Formula & System & Method & Remark & Result \\
\hline
SiHCl3 adsorbed on a bare GaN(10-10) slab & adsorbed as the whole molecule, 1.01 per square nanometre & r2SCAN+rVV10 & at best metastable, as a reacted form is lower in r2SCAN+rVV10 & shortest bond from adsorbate Cl to surface Ga 2.77 Å; largest change in Si-Cl bond length on adsorption 0.031 Å; largest change in Si-H bond length on adsorption -0.008 Å \\
Ru(hfac)2(CO)2 adsorbed on Ru(0001) precovered with 13.2 Al per nm² & 1.59 nm² cell, hfac: hexafluoroacetylacetonate & r2SCAN+rVV10//rev-vdW-DF2 & the same calculation in rev-vdW-DF2 missed its lab check on clean surfaces; the surface itself rearranges; an adsorbed state may be short-lived; the search may have missed a lower arrangement of the layer & adsorption energy (negative if bound) -3.21 eV \\